## rhombohedral Ga3O3(PO4) (R3m, no. 160), hole carriers
r²SCAN + SOC results
max. power factor/τ (T = 300 K): 25 ×10¹⁰ W/(m K² s)
max. power factor/τ (T = 600 K): 36 ×10¹⁰ W/(m K² s)
max. power factor/τ (T = 900 K): 36 ×10¹⁰ W/(m K² s)

## stannite Cu2HgSiTe4 (I-42m, no. 121), hole carriers
r²SCAN + SOC results
remark: The undoped crystal's own electrons and holes change the coefficient by 10 μV/K or more up to 10¹⁸ per cm³ at 300 K, up to 10¹⁹ at 600 K and up to 10²⁰ at 900 K, and the second set's often at heavier doping and lower temperature too. Those values, of which some even have their sign reversed, hang on the gap, and on giving electrons and holes the same relaxation time. r2SCAN usually makes a gap too narrow. HSE06 gives these bands a gap of 0.65 eV
maximum PF/τ at 300 K with a Seebeck coefficient of at least 100 μV/K in magnitude: 4.9 ×10¹⁰ W/(m K² s)
maximum PF/τ at 600 K with a Seebeck coefficient of at least 100 μV/K in magnitude: 17 ×10¹⁰ W/(m K² s)

## post-aragonite SrCO3, negative charge carriers (e⁻)
HSE06 + SOC results
max. power factor/τ (T = 300 K): 37 ×10¹⁰ W/(m K² s)
max. power factor/τ (T = 600 K): 63 ×10¹⁰ W/(m K² s)
max. power factor/τ (T = 900 K): 75 ×10¹⁰ W/(m K² s)

## monoclinic Ba5Bi2O2 (C2/m, no. 12), hole carriers
r²SCAN + SOC results
remark: The undoped crystal's own electrons and holes change the coefficient by 10 μV/K or more up to 10¹⁹ per cm³ at 900 K, and the second set's often at heavier doping and lower temperature too. Those values hang on the gap, and on giving electrons and holes the same relaxation time. r2SCAN usually makes a gap too narrow. HSE06 gives these bands a gap of 1.11 eV
max. power factor/τ (T = 300 K): 14 ×10¹⁰ W/(m K² s)
max. power factor/τ (T = 600 K): 19 ×10¹⁰ W/(m K² s)
max. power factor/τ (T = 900 K): 18 ×10¹⁰ W/(m K² s)

## iridarsenite (IrAs2), hole carriers
r²SCAN + SOC results
remark: The undoped crystal's own electrons and holes change the coefficient by 10 μV/K or more up to 10¹⁸ per cm³ at 900 K, and the second set's often at heavier doping and lower temperature too. Those values hang on the gap, and on giving electrons and holes the same relaxation time. r2SCAN usually makes a gap too narrow. HSE06 gives these bands a gap of 1.28 eV
maximum PF/τ at 300 K with a Seebeck coefficient of at least 100 μV/K in magnitude: 25 ×10¹⁰ W/(m K² s)

## tetragonal ordered Hg0.5Cd0.5Te (P-4m2, no. 115), hole carriers
r²SCAN + SOC results
remark: The undoped crystal's own electrons and holes change the coefficient by 10 μV/K or more up to 10¹⁸ per cm³ at 300 K, up to 10¹⁹ at 600 K and up to 10¹⁹ at 900 K, and the second set's often at heavier doping and lower temperature too. Those values, of which some even have their sign reversed, hang on the gap, and on giving electrons and holes the same relaxation time. r2SCAN usually makes a gap too narrow. HSE06 gives these bands a gap of 0.45 eV
max. power factor/τ (T = 300 K): 4.8 ×10¹⁰ W/(m K² s)
max. power factor/τ (T = 600 K): 14 ×10¹⁰ W/(m K² s)
max. power factor/τ (T = 900 K): 30 ×10¹⁰ W/(m K² s)

## hexagonal K2ZrSi3O9 (P63/m, no. 176), hole carriers
r²SCAN + SOC results
remark: The holes are so heavy that they may hop rather than move in bands, which the calculation assumes
max. power factor/τ (T = 300 K): 14 ×10¹⁰ W/(m K² s)
max. power factor/τ (T = 600 K): 20 ×10¹⁰ W/(m K² s)
max. power factor/τ (T = 900 K): 21 ×10¹⁰ W/(m K² s)

## tetragonal Zn5In2S8 (I-4m2, no. 119), negative charge carriers (e⁻)
r²SCAN + SOC results
maximum PF/τ at 900 K with a Seebeck coefficient of at least 100 μV/K in magnitude: 9.0 ×10¹⁰ W/(m K² s)

## monoclinic C4H6O6Zn (P21/c, no. 14), negative charge carriers (e⁻)
r²SCAN + SOC results
max. power factor/τ (T = 300 K): 14 ×10¹⁰ W/(m K² s)
max. power factor/τ (T = 600 K): 18 ×10¹⁰ W/(m K² s)
max. power factor/τ (T = 900 K): 19 ×10¹⁰ W/(m K² s)

## CoPS (Pbca), electrons
r²SCAN + SOC results
remark: The undoped crystal's own electrons and holes change the coefficient by 10 μV/K or more up to 10¹⁸ per cm³ at 900 K, and the second set's often at heavier doping and lower temperature too. Those values hang on the gap, and on giving electrons and holes the same relaxation time. r2SCAN usually makes a gap too narrow. HSE06 gives these bands a gap of 1.88 eV
max. power factor/τ (T = 300 K): 21 ×10¹⁰ W/(m K² s)
max. power factor/τ (T = 600 K): 51 ×10¹⁰ W/(m K² s)
max. power factor/τ (T = 900 K): 66 ×10¹⁰ W/(m K² s)

## 2H-ZnSe, hole carriers
HSE06 + SOC results
max. power factor/τ (T = 300 K): 5.6 ×10¹⁰ W/(m K² s)
max. power factor/τ (T = 600 K): 16 ×10¹⁰ W/(m K² s)
max. power factor/τ (T = 900 K): 34 ×10¹⁰ W/(m K² s)

## cubic BeTe (F-43m, no. 216), negative charge carriers (e⁻)
HSE06 + SOC results
max. power factor/τ (T = 300 K): 11 ×10¹⁰ W/(m K² s)
max. power factor/τ (T = 600 K): 31 ×10¹⁰ W/(m K² s)
max. power factor/τ (T = 900 K): 62 ×10¹⁰ W/(m K² s)

## monoclinic MgMo2O7 (P21, no. 4), hole carriers
HSE06 + SOC results
remark: The holes are so heavy that they may hop rather than move in bands, which the calculation assumes
max. power factor/τ (T = 300 K): 3.1 ×10¹⁰ W/(m K² s)
max. power factor/τ (T = 600 K): 2.5 ×10¹⁰ W/(m K² s)
max. power factor/τ (T = 900 K): 2.4 ×10¹⁰ W/(m K² s)

## orthorhombic Li2O2 (Pnma, no. 62), negative charge carriers (e⁻)
r²SCAN + SOC results
max. power factor/τ (T = 300 K): 77 ×10¹⁰ W/(m K² s)
max. power factor/τ (T = 600 K): 150 ×10¹⁰ W/(m K² s)
max. power factor/τ (T = 900 K): 200 ×10¹⁰ W/(m K² s)

## β′-As2Te3, hole carriers
r²SCAN + SOC results
remark: The undoped crystal's own electrons and holes change the coefficient by 10 μV/K or more up to 10¹⁹ per cm³ at 600 K and up to 10²⁰ at 900 K, and the second set's often at heavier doping and lower temperature too. Those values, of which some even have their sign reversed, hang on the gap, and on giving electrons and holes the same relaxation time. r2SCAN usually makes a gap too narrow. In the DFT code and without spin-orbit coupling, HSE06 gives these bands a gap of 0.62 eV
maximum PF/τ at 300 K with a Seebeck coefficient of at least 100 μV/K in magnitude: 12 ×10¹⁰ W/(m K² s)

## YHfSbO6 (P-31c), electrons
HSE06 + SOC results
max. power factor/τ (T = 300 K): 13 ×10¹⁰ W/(m K² s)
max. power factor/τ (T = 600 K): 29 ×10¹⁰ W/(m K² s)
max. power factor/τ (T = 900 K): 40 ×10¹⁰ W/(m K² s)